Calculated properties

Compound & Space group & System & Theory & Result \\
\hline
tetragonal AlPt$_{8}$ & I4/mmm, tetragonal & (110) surface plane & r2SCAN & γ$_{surf}$ 1.96 J/m² \\
rhombohedral CaCN$_{2}$ & R-3m, rhombohedral & - & r2SCAN & calculated energy gap 3.99 eV \\
orthorhombic BeCo$_{5}$Fe$_{2}$ & Pbam, orthorhombic & - & r2SCAN & heat of formation -0.05 eV/atom \\
triclinic La$_{8}$Si$_{5}$ON$_{14}$ & P-1, triclinic & - & the study of doping limits (r²SCAN, against HSE06's band edges) & n-type Fermi-level pinning position below the conduction band edge 0.91 eV; VBM-referenced Fermi energy at the hole-doping limit 1.54 eV \\
monoclinic W$_{2}$HfO$_{8}$ & C2/c, monoclinic & - & r2SCAN & magnetization M 0.00 μB per atom \\
monoclinic Pt$_{6}$B & C2/c, monoclinic & - & r2SCAN & shear modulus 17 GPa; E-modulus 49 GPa \\
rhombohedral Ga$_{2}$HgSe$_{2}$ & R-3m, rhombohedral & (0001) surface plane & band alignment in G0W0 (on r²SCAN's bands) & ionization energy (G0W0) 6.33 eV; G0W0 electron affinity of the most stable surface 4.23 eV \\
tetragonal Ni$_{5}$SbSe$_{2}$ & I4/mmm, tetragonal & (001) surface plane, spin-unpolarized & r²SCAN+rVV10 & WF 4.85 eV \\